the polar Pca2₁ phase of Hf0.5Zr0.5O2 with 6.25 cat.% Ca and 6.25 cat.% W (stress-free, one quasi-random Hf14Zr14Ca2W2O64 cell, single domain, axis 1 the long one and 3 along the polarization as counted from fluorite) was studied in HSE06 (remark: not checked against measurements), where its elastic tensor component C11 equals 300 GPa, its elastic tensor component C22 equals 377 GPa, its elastic tensor component C33 equals 376 GPa, its elastic tensor component C23 equals 120 GPa, its elastic tensor component C13 equals 85 GPa and its elastic tensor component C12 equals 111 GPa.
Within RPBE on rescaled r²SCAN geometries, an isolated 3.98 nm thick (110) slab of Ta (space group Im-3m, cubic) (17 atomic layers) (remark: this method missed its lab check on elements' work functions) is found to have an electron work function of 4.61 eV.
Within PBEsol, tetragonal (P42/nmc) ZrO2 with Si on 6.25% of the cation sites (clamped to the polar phase's (111) plane at +2% biaxial strain, in its own lowest orientation, one quasi-random Zr30Si2O64 cell) (remark: the same calculation in r2SCAN+rVV10 missed its lab check; the tetragonal cell is distorted, and is tetragonal only on average) is found to have a ⟨ε^S⟩, static relative permittivity of 31.1, a clamped static out-of-plane κ for a fourfold axis about 55° to the film normal of 26.3, a smallest principal component of the clamped static dielectric tensor of 22.8, a middle eigenvalue of the static dielectric tensor at fixed strain of 30.4 and a maximum principal static dielectric constant, strain-clamped of 40.1.
Within transition-state theory on rev-vdW-DF2//r²SCAN+rVV10, the reaction [C2H5S]* + MoO2Cl2 → Cl* + [C2H5S]MoO2Cl at a full inhibitor layer of ethanethiol (bound by EtSH → C2H5S* + ½ H2; 5.0 per nm²) on TiN (100), bare (1.78 nm² cell, gas at 10 Pa) (remark: not checked against measurements; an upper limit; other bonds change too; with estimated vibrations) is found to have a base-10 logarithm of the per-site net rate in s⁻¹ at 250 °C, assuming no competing reactions of 4.2, a base-10 logarithm of the per-site net rate in s⁻¹ at 400 °C, assuming no competing reactions of 4.1 and a base-10 logarithm of the per-site net rate in s⁻¹ at 550 °C, assuming no competing reactions of 4.1.